Computed values

## trigonal Al₃As₂Sb (space group P3m1)
PBEsol results
calculated largest eigenvalue gap in the neighborhood of the Fermi level: 0.680 eV
calculated gap between the highest occupied and lowest unoccupied levels: 0.680 eV

## rhombohedral SnBiSbTe₄ (space group R3m)
r2SCAN results
calculated energy gap: 0.4 eV

## t-Se, S_Se center, 1 out of 27
PBE0@PBE results
calculated largest eigenvalue gap in the neighborhood of the Fermi level: 2.348 eV
calculated gap between the highest occupied and lowest unoccupied levels: 2.348 eV
experiment: undoped Se (trigonal, P3121): band gap 1.87 eV

## orthorhombic NbW₃Se₈ (space group Pmm2)
PBE+D3(BJ) results
a: 3.315 Å
lattice parameter b: 12.63 Å
unit-cell edge length c: 5.742 Å

## tetragonal Ga₂PN (space group P-4m2)
PBE results
alloy formation enthalpy from the F-43m parent compounds GaN and GaP: 230.2 meV/atom

## hexagonal NbMoSe₂S₂ (space group P-6m2), Bi_S center, x_Bi = 5.56%
PBE+D3(BJ) results
a: 3.291 Å
unit-cell edge length c: 12.38 Å
average distance from the dopant site to its 3 nearest neighbors: 2.853 Å
relative variation of the volume per atom: 1.013 %

## cubic ScZrCo₄ (space group F-43m), Pd_Co center, 1 out of 16
PBEsol results
ΔE_sub: -0.1 eV

## InBP2 (space group R3m), (11-20) surface, 5.4 Å film
LDA results
calculated minimum direct band gap: 0.448 eV

## cubic SnTe (001), 12.6 Å thick film
PET-MAD-S 1.6 (machine-learned potential) results
surface energy: 0.2 J/m^2

## monoclinic NbW₂S₅Se (space group Cm)
PBE+D3(BJ) results
a: 12.07 Å
lattice parameter b: 3.233 Å
unit-cell edge length c: 9.560 Å
density: 7.173 g cm⁻³
average nearest-neighbor distance: 2.423 Å
interaxial angle β in the conventional cell: 119.7 deg

## orthorhombic CsKAg₂TiTe₄ (space group Pma2)
PBEsol results
remark: doubtful
orientationally averaged effective hole mass (harmonic average): 0.435 m₀

## TlInS₂-II (11-20), 5.8 Å thick film
WC results
E_vac − E_CBM: 3.9 eV

## In2Al2S5O (space group C2), (100) surface, 18.1 Å film
HSE06@PBE results
calculated minimum direct band gap: 1.828 eV

## InGaSSe (space group P3m1), sheet, 4 layers
r2SCAN+D3(BJ) results
remark: doubtful
E_vac − E_CBM: 5.2 eV

## hexagonal InTe (space group P-6m2), ultrathin sheet, 1-layer-thick film
PBE+D3(BJ) results
ionisation energy: 5.5 eV

## rhombohedral KNdTe₂ (space group R-3m)
r2SCAN+D4 results
maximum spin magnetic moment on a single atom: 2.745 μB

## tetragonal TiHfCN (110) (space group P4/mmm), 6.7 Å thick film
PBE results
surface energy: 1.5 J/m^2

## orthorhombic HfSnO₄ (010) (space group Cmmm), 13.8 Å thick film
HSE06 results
calculated energy gap: 3.3 eV

## rhombohedral NiBr₂ (space group R-3m), ultrathin sheet, 3 ML
r2SCAN+rVV10 results
ionisation energy: 6.6 eV

## monoclinic Ca₁₂N₄As₃P (space group Pm)
PBEsol results
atomic volume: 21 Å³/atom

## trigonal WMoN₂ (11-20) (space group P3m1), 8.7 Å thick film
PBE results
remark: doubtful: it includes the strain energy of another functional's geometry
surface energy: 1.2 J/m^2

## tetragonal Sr₂AgO₄ (001) (space group I4/mmm), 6.2 Å thick film
AM05 results
WF: 3.7 eV

## HfTe₃, v_Te (q = 0) center (next to 4 Hf) in a sheet, 32-atom supercell
PBEsol results
remark: doubtful
WF: 5.0 eV

## monoclinic GeSi₂ (space group Cm), Liᵢ (q = 0) center, 36-atom cell, Ge-rich growth conditions
MACE-MPA-0 (machine-learned potential) results
ΔEf: 0.1 eV